Simulation summary

| compound | space group | system | method | Néel temperature from HSE06 energy mapping [K] |
|---|---|---|---|---|
| LiNbO3-type FeInO₃ | - | transition: Néel | HSE06 fit to orders, Monte Carlo | 404 |
| Fe8O9(OH)6 | C2 | transition: Néel | HSE06 fit to orders, Monte Carlo | 533 |
| GaMoO3 | R-3 | transition: Néel | HSE06 fit to orders, Monte Carlo | 920 |
| TaMoO4 | I41md | transition: Néel | HSE06 fit to orders, Monte Carlo | 32 |